Simulation summary

Compound  Space group  System  Method  Remark  Result
amorphous In-Ga oxide (In:Ga = 1:1)  -  Ga atom (bonded to 4 O; 2.40 Å from the defect) at interstitial H (charge -1; as a hydroxyl; nearest metals Ga at 2.4 Å, In at 2.5 Å, In at 2.6 Å, Ga at 2.6 Å and Ga at 2.8 Å)  LAK on r2SCAN geometries  such values missed their lab check; a learned potential made the glass; it may ionize in a larger cell; metals trap two of the electrons, and in HSE06 such forms are almost never as stable as charge +1; includes a lasting rearrangement of the glass  ⁷¹Ga quadrupole coupling constant (C_Q) -9.0 MHz
corundum (alumina)  -  O-site C adjacent to an interstitial Cu atom, charge +1, spin 1, about C1 symmetry, nucleus: O with 4 Al at 1.92 to 2.07 Å and 1 Cu at 2.10 Å, 2.8 Å from the atom with the most spin  PBEsol on HSE06 geometries  -  ¹⁷O Fermi contact term -17.9 MHz; anisotropic part b of the ¹⁷O hyperfine interaction (A∥ = a_iso + 2b) -4.81 MHz; electric quadrupole interaction constant eQV_zz/h of O-17 1.66 MHz; integrated spin magnetization in the atom's Voronoi volume 0.058 electrons
gas-phase oxidative addition Ir(hfac)(CO)2 + N2H4 → Ir(hfac)(NH2)2(CO)2  -  hfac: hexafluoroacetylacetonate  r2SCAN-D4//ωB97X-D3(BJ)  the same calculation in ωB97M-V missed its lab check on transition metals' reaction enthalpies  enthalpy change from reactants to products at 298 K -53.2 kJ mol⁻¹
substitutional P on the Al site at the Σ5(210)[001] symmetric tilt grain boundary of CsCl-type NiAl  -  1.36 solute atoms per nm²  LAK + Landauer transport  the same calculation in r2SCAN missed its lab check on pure metals' clean boundaries; may not be converged  RA_doped − RA_clean 0.020 fΩ m²; RA 0.872 fΩ m²; mean electron reflectivity 46.9 %; Landauer conductance divided by cross-sectional area 0.5382 ×10¹⁵ S/m²
amorphous In-Zn oxide (In:Zn = 1:5)  -  Zn atom (bonded to 4 O at 1.97 to 2.06 Å), defect-free, quenched sample 5  LAK on r2SCAN geometries  such values missed their lab check; a learned potential made the glass  zinc-67 quadrupolar coupling C_Q -7.8 MHz
m-zirconia  -  Zr-site Sr adjacent to Zr-site Ta, charge -2, spin 1/2, about C1 symmetry, nucleus: O with 1 Ta at 2.04 Å and 2 Zr at 2.09 to 2.15 Å, 2.04 Å from the atom with the most spin  hybrid DFT (HSE06)  -  ¹⁷O principal hyperfine coupling constant (smallest in magnitude) -1.90 MHz; principal component of A(¹⁷O) with the second-largest magnitude 5.93 MHz; ¹⁷O principal hyperfine coupling constant (largest in magnitude) 7.78 MHz; core-polarization contribution to the ¹⁷O isotropic hyperfine coupling constant 0.46 MHz
amorphous In-Zn oxide (In:Zn = 1:1)  -  nearest metal to an H on metal at an O vacancy holding one H (charge -1; with two electrons trapped on metals)  HSE06 ΔSCF on r2SCAN geometries  not checked against measurements; a learned potential made the glass; without the cell's charged background, about 0.2 eV higher per unit of positive charge; most sites may ionize in a larger cell; some sites aren't minima in HSE06; most sites are probably less stable than at charge +1  In 3d ⟨ΔEb⟩ over 5 In sites (zero at the mean In binding energy of the film without defects) -0.01 eV; lowest In 3d binding energy shift among 5 In sites with respect to the In average in the defect-free film -0.35 eV; shift in In 3d core-electron binding energy (ΔCEBE) from the In average of the film without defects, maximum of 5 indium sites 0.53 eV; Zn 2p ⟨ΔEb⟩ over 12 Zn sites (zero at the mean Zn binding energy of the film without defects) 0.13 eV; lowest Zn 2p binding energy shift among 12 Zn sites with respect to the Zn average in the defect-free film -0.45 eV; shift in Zn 2p core-electron binding energy (ΔCEBE) from the Zn average of the film without defects, maximum of 12 zinc sites 0.58 eV
Ga3AlP4  P-43m  Br on P's site, an ordered alloy, with the pure elements as reservoirs  rev-vdW-DF2 with HSE06 band edges  not checked against measurements  E_form (EF at midgap) 1.63 eV; defect charge state q (EF at midgap) 2 e